First-principles data

We ran r²SCAN+rVV10 on C₂₄H₂₄I₆N₁₂O₂ (P1̄, #2) and found that its occupation n_2p per C atom is 2.5, its DOS-weighted average of E − E_VBM over occupied C 2p states is -5.82 eV, its occupation n_1s per H atom is 0.6, its DOS-weighted average of E − E_VBM over occupied H 1s states is -6.92 eV, its occupation n_2p per O atom is 4.9 and its DOS-weighted average of E − E_VBM over occupied O 2p states is -6.31 eV. We ran r²SCAN+U+rVV10 on GeV₂I₆ (C2/m, #12) and found that its occupation n_4s per Ge atom is 2.0, its DOS-weighted average of E − E_VBM over occupied Ge 4s states is -6.94 eV, its occupation n_4p per Ge atom is 1.9, its occupation n_3d per V atom is 3.7, its DOS-weighted average of E − E_VBM over occupied V 3d states is -1.22 eV and its occupation n_5p per I atom is 5.3. When Sm₆Co₂Ga (Immm, #71) is calculated with r2SCAN, the occupation n_4p per Ga atom is 2.4 and the centroid of the occupied Ga 4p PDOS (EF = 0) is -1.54 eV. We ran r2SCAN on SrLa₃Ge₈ (P4̄m2, #115) and found that its occupation n_4p per Ge atom is 2.8 and its centroid of the occupied Ge 4p PDOS (EF = 0) is -3.34 eV. We ran r²SCAN+rVV10 on C18H16N2S2 (P21/c) and found that its occupation n_2p per C atom is 2.8, its DOS-weighted average of E − E_VBM over occupied C 2p states is -4.94 eV, its occupation n_1s per H atom is 0.7, its DOS-weighted average of E − E_VBM over occupied H 1s states is -5.91 eV, its occupation n_2p per N atom is 3.6 and its DOS-weighted average of E − E_VBM over occupied N 2p states is -3.50 eV. When BiSbS₃ (C2/m, #12) is calculated with r²SCAN+rVV10, the occupation n_3p per S atom is 4.6 and the DOS-weighted average of E − E_VBM over occupied S 3p states is -2.74 eV. When LaYMn₂Si₂ (P4mm, #99) is calculated with r2SCAN, the occupation n_3d per Mn atom is 5.6, the centroid of the occupied Mn 3d PDOS (EF = 0) is -3.36 eV, the occupation n_3p per Si atom is 3.3 and the centroid of the occupied Si 3p PDOS (EF = 0) is -2.79 eV. We ran r2SCAN on CaScGa (Pnma, #62) and found that its occupation n_3d per Sc atom is 1.7, its DOS-weighted average of E − E_VBM over occupied Sc 3d states is -1.03 eV, its occupation n_4s per Ga atom is 1.4, its DOS-weighted average of E − E_VBM over occupied Ga 4s states is -5.88 eV, its occupation n_4p per Ga atom is 3.4 and its DOS-weighted average of E − E_VBM over occupied Ga 4p states is -1.16 eV. When Zr₃Mn₂Ga₆ (Pmmn, #59) is calculated with r2SCAN, the occupation n_4p per Ga atom is 2.3 and the centroid of the occupied Ga 4p PDOS (EF = 0) is -3.26 eV. We ran r2SCAN on YZnGe (P6₃/mmc, #194) and found that its occupation n_4d per Y atom is 2.3, its centroid of the occupied Y 4d PDOS (EF = 0) is -2.58 eV, its occupation n_3d per Zn atom is 9.9, its centroid of the occupied Zn 3d PDOS (EF = 0) is -7.88 eV, its occupation n_4s per Ge atom is 1.4 and its centroid of the occupied Ge 4s PDOS (EF = 0) is -9.16 eV. When Mg3AuSn (Pmma) is calculated with r2SCAN, the occupation n_5d per Au atom is 9.8, the centroid of the occupied Au 5d PDOS (EF = 0) is -5.35 eV, the occupation n_5s per Sn atom is 1.8, the centroid of the occupied Sn 5s PDOS (EF = 0) is -7.26 eV, the occupation n_5p per Sn atom is 3.7 and the centroid of the occupied Sn 5p PDOS (EF = 0) is -2.86 eV. We ran r²SCAN+rVV10 on C₁₂H₁₅ClN₄O₈ (P1̄, #2) and found that its occupation n_2p per C atom is 2.7, its DOS-weighted average of E − E_VBM over occupied C 2p states is -5.21 eV, its occupation n_1s per H atom is 0.7, its DOS-weighted average of E − E_VBM over occupied H 1s states is -5.51 eV, its occupation n_2p per O atom is 4.4 and its DOS-weighted average of E − E_VBM over occupied O 2p states is -3.33 eV. We ran r²SCAN+rVV10 on Bi₂HgF₁₂ (P1̄, #2) and found that its occupation n_2p per F atom is 5.5 and its DOS-weighted average of E − E_VBM over occupied F 2p states is -1.72 eV. We ran r2SCAN on YbPdAs (P-62m) and found that its occupation n_5d per Yb atom is 2.0, its occupation n_4f per Yb atom is 13.6, its centroid of the occupied Yb 4f PDOS (EF = 0) is -0.72 eV, its occupation n_4d per Pd atom is 9.3, its centroid of the occupied Pd 4d PDOS (EF = 0) is -2.96 eV and its occupation n_4s per As atom is 1.4. We ran r2SCAN on Mg₄Ag₁₅Sn (P4/mmm, #123) and found that its occupation n_4d per Ag atom is 9.9, its centroid of the occupied Ag 4d PDOS (EF = 0) is -5.08 eV, its occupation n_5s per Sn atom is 1.7, its centroid of the occupied Sn 5s PDOS (EF = 0) is -7.42 eV, its occupation n_5p per Sn atom is 3.3 and its centroid of the occupied Sn 5p PDOS (EF = 0) is -3.26 eV. When MnRuIrAl (F-43m) is calculated with r2SCAN, the occupation n_3d per Mn atom is 5.5, the centroid of the occupied Mn 3d PDOS (EF = 0) is -2.91 eV, the occupation n_4d per Ru atom is 7.5, the centroid of the occupied Ru 4d PDOS (EF = 0) is -2.58 eV, the occupation n_5d per Ir atom is 8.1 and the centroid of the occupied Ir 5d PDOS (EF = 0) is -3.35 eV. We ran r²SCAN+rVV10 on HgAl₂Te₃S (P1, #1) and found that its occupation n_5d per Hg atom is 10, its DOS-weighted average of E − E_VBM over occupied Hg 5d states is -6.56 eV, its occupation n_3p per Al atom is 1.8, its occupation n_5s per Te atom is 1.7, its DOS-weighted average of E − E_VBM over occupied Te 5s states is -10.67 eV and its occupation n_5p per Te atom is 4.5. We ran r²SCAN+rVV10 on Cs₃Ce₃PaSe₈ (R3̄m, #166) and found that its occupation n_5f per Pa atom is 1.8, its DOS-weighted average of E − E_VBM over occupied Pa 5f states is -1.00 eV, its occupation n_4p per Se atom is 4.7 and its DOS-weighted average of E − E_VBM over occupied Se 4p states is -2.86 eV. When Sr₂Cu₂Au (C2/m, #12) is calculated with r2SCAN, the occupation n_3d per Cu atom is 9.9, the centroid of the occupied Cu 3d PDOS (EF = 0) is -2.77 eV, the occupation n_5d per Au atom is 9.8 and the centroid of the occupied Au 5d PDOS (EF = 0) is -4.99 eV. When Nb₃PtN (Cmcm, #63) is calculated with r2SCAN, the occupation n_4d per Nb atom is 4.0, the centroid of the occupied Nb 4d PDOS (EF = 0) is -2.84 eV, the occupation n_5d per Pt atom is 8.8, the centroid of the occupied Pt 5d PDOS (EF = 0) is -4.22 eV, the occupation n_2p per N atom is 4.0 and the centroid of the occupied N 2p PDOS (EF = 0) is -6.20 eV. When TbYO₂Te (P2₁/m, #11) is calculated with r2SCAN, the occupation n_5s per Te atom is 1.7, the DOS-weighted average of E − E_VBM over occupied Te 5s states is -10.42 eV, the occupation n_5p per Te atom is 4.8 and the DOS-weighted average of E − E_VBM over occupied Te 5p states is -1.86 eV. We ran r2SCAN on Ba2NiAgZn6 (Fm-3m) and found that its occupation n_5p per Ba atom is 6.0, its centroid of the occupied Ba 5p PDOS (EF = 0) is -14.18 eV, its occupation n_3d per Ni atom is 9.1, its centroid of the occupied Ni 3d PDOS (EF = 0) is -2.30 eV, its occupation n_4d per Ag atom is 9.8 and its centroid of the occupied Ag 4d PDOS (EF = 0) is -5.47 eV. We ran r²SCAN+rVV10 on CuAu₂Br₆ (P2₁/c, #14) and found that its occupation n_3d per Cu atom is 9.5, its centroid of the occupied Cu 3d PDOS (EF = 0) is -2.78 eV, its occupation n_5d per Au atom is 9.5, its centroid of the occupied Au 5d PDOS (EF = 0) is -3.69 eV, its occupation n_4p per Br atom is 5.3 and its centroid of the occupied Br 4p PDOS (EF = 0) is -3.05 eV. We ran r²SCAN+rVV10 on Rb₄Y₃NpS₈ (R3̄m, #166) and found that its occupation n_4p per Rb atom is 6.0, its DOS-weighted average of E − E_VBM over occupied Rb 4p states is -11.77 eV, its occupation n_4d per Y atom is 1.7, its occupation n_6d per Np atom is 1.9, its occupation n_5f per Np atom is 4.2 and its DOS-weighted average of E − E_VBM over occupied Np 5f states is -0.44 eV. We ran r²SCAN+U on Fr₃Ce(PO₄)₂ (P3̄m1, #164) and found that its occupation n_2p per O atom is 5.0 and its DOS-weighted average of E − E_VBM over occupied O 2p states is -4.42 eV. We ran r2SCAN on Pa₂AsON (P3m1, #156) and found that its occupation n_6d per Pa atom is 2.1, its centroid of the occupied Pa 6d PDOS (EF = 0) is -4.48 eV, its occupation n_5f per Pa atom is 1.7, its centroid of the occupied Pa 5f PDOS (EF = 0) is -2.11 eV, its occupation n_4s per As atom is 1.4 and its centroid of the occupied As 4s PDOS (EF = 0) is -10.93 eV. When Ti₂Fe₂Zn (Immm, #71) is calculated with r2SCAN, the occupation n_3d per Ti atom is 3.0, the centroid of the occupied Ti 3d PDOS (EF = 0) is -1.71 eV, the occupation n_3d per Fe atom is 6.9, the centroid of the occupied Fe 3d PDOS (EF = 0) is -2.18 eV, the occupation n_3d per Zn atom is 9.9 and the centroid of the occupied Zn 3d PDOS (EF = 0) is -7.25 eV. We ran r2SCAN on Ti6VGa (Amm2) and found that its occupation n_3d per Ti atom is 2.9, its centroid of the occupied Ti 3d PDOS (EF = 0) is -1.24 eV, its occupation n_3d per V atom is 3.8, its centroid of the occupied V 3d PDOS (EF = 0) is -1.54 eV, its occupation n_4s per Ga atom is 1.2 and its centroid of the occupied Ga 4s PDOS (EF = 0) is -6.86 eV. When C₂₂H₁₄BrN₃ (Cc, #9) is calculated with r²SCAN+rVV10, the occupation n_2p per C atom is 2.7, the DOS-weighted average of E − E_VBM over occupied C 2p states is -4.97 eV, the occupation n_1s per H atom is 0.7, the DOS-weighted average of E − E_VBM over occupied H 1s states is -5.91 eV, the occupation n_2p per N atom is 3.7 and the DOS-weighted average of E − E_VBM over occupied N 2p states is -4.24 eV. We ran r2SCAN on LaPd4In2Sn (R-3m) and found that its occupation n_5s per In atom is 1.2, its centroid of the occupied In 5s PDOS (EF = 0) is -5.91 eV, its occupation n_5p per In atom is 2.0, its centroid of the occupied In 5p PDOS (EF = 0) is -2.91 eV, its occupation n_5s per Sn atom is 1.3 and its centroid of the occupied Sn 5s PDOS (EF = 0) is -8.11 eV. When La₅Pd₂Ge₅ (C2/m, #12) is calculated with r2SCAN, the occupation n_4s per Ge atom is 1.4, the centroid of the occupied Ge 4s PDOS (EF = 0) is -7.94 eV, the occupation n_4p per Ge atom is 2.9 and the centroid of the occupied Ge 4p PDOS (EF = 0) is -1.76 eV. We ran r²SCAN+rVV10 on Sr₂CaUS₆ (P2₁/c, #14) and found that its occupation n_6d per U atom is 3.0, its occupation n_5f per U atom is 2.8, its DOS-weighted average of E − E_VBM over occupied U 5f states is -1.09 eV, its occupation n_3p per S atom is 4.8 and its DOS-weighted average of E − E_VBM over occupied S 3p states is -1.48 eV.